[r²SCAN] Cd2In3Sn3O12 (space group I213): lattice mismatch strain with SrTiO3(111) for the best simple match that retains symmetry = 23.4 %